r2SCAN gives YAuCuSi2(100) surface (space group I-4m2, No. 119) (10.1 Å thick film) a surface energy per unit area of 1.50 J m-2.

r2SCAN gives Co3Pt2NiSi3(11-20) surface (space group P3m1, No. 156) (3.8 Å thick film) (remark: doubtful) a surface energy per unit area of 1.81 J m-2.

MEAM (force field) predicts that CoCu2(001) surface (space group P2/m, No. 10) (18.5 Å thick film) has a surface energy per unit area of 1.41 J m-2.

MACE-MPA-0 (machine-learned potential) gives Sc2Co3Si(10-10) surface (space group P63/mmc, No. 194) (8.6 Å thick film) a surface energy per unit area of 2.03 J m-2.

r2SCAN gives SrScCuTe3(010) surface (space group P21/m, No. 11) (4.2 Å thick film) a surface energy per unit area of 0.38 J m-2.

LDA gives the (110) surface of Ti3SiO (space group Cmcm) (11.9 Å film) (remark: doubtful: it includes the strain energy of another functional's geometry) a surface energy per unit area of 2.56 J m-2.

PBEsol gives CsLuTe2(11-20) surface (space group P63/mmc, No. 194) (6.6 Å thick film) a surface energy per unit area of 0.46 J m-2.

r2SCAN+SOC predicts that the (001) surface of Pd5Se2 (space group C2/c) (8.2 Å film) (remark: doubtful: it includes the strain energy of another functional's geometry) has a surface energy per unit area of 0.89 J m-2.

SevenNet-l3i5+D3(BJ) (machine-learned potential) predicts that Ca2HgSn(110) surface (space group Fm-3m, No. 225) (10.7 Å thick film) has a surface energy per unit area of 0.65 J m-2.

r2SCAN+D3(BJ)-ATM gives LiBa2RuO6(110) surface (space group Fm-3m, No. 225) (5.6 Å thick film) (remark: doubtful: it includes the strain energy of another functional's geometry) a surface energy per unit area of 0.79 J m-2.

MACE-MPA-0 (machine-learned potential) gives Sn3As2S6(10-11) surface (space group P-3, No. 147) (8.8 Å thick film) a surface energy per unit area of 0.06 J m-2.

PBEsol gives Y2AsSb(11-20) surface (space group P63/mmc, No. 194) (6.2 Å thick film) a surface energy per unit area of 1.28 J m-2.